According to GGA-PBEsol, a 6-atom Ti cluster on bare distorted cubic TaN(100) (lowest-energy structure found, unreacted with the surface) (remark: the same calculation in r2SCAN+rVV10 missed its lab check; a larger cell may hold a lower, longer shape; rests on an intact structure that is metastable against reacting with the surface; a soft, vacancy-free slab, unlike the real crystal) has an island binding energy per atom with respect to well-separated adatoms (> 0 if bound) of 1.23 eV, a single-atom removal energy, referenced to an isolated adatom on the surface of 1.81 eV, an excess energy per atom relative to the bulk metal of 0.33 eV, an E_b = (E_slab + n E_atom − E_cluster/slab)/n of 5.49 eV, an E_4 + E_2 − E_N (adsorbed clusters, N the total number of atoms) of 1.60 eV and an E_3 + E_3 − E_N (adsorbed clusters, N the total number of atoms) of 2.63 eV.
At the r²SCAN+rVV10 level, Ni_3 on single-layer MoSe2 (lowest-energy structure found, unreacted with the surface) (remark: this method missed its lab check; rests on an intact structure that is metastable against reacting with the surface) shows an island binding energy per atom with respect to well-separated adatoms (> 0 if bound) of 0.04 eV, a single-atom removal energy, referenced to an isolated adatom on the surface of 0.24 eV, an excess energy per atom relative to the bulk metal of 1.97 eV and an E_b = (E_slab + n E_atom − E_cluster/slab)/n of 2.88 eV.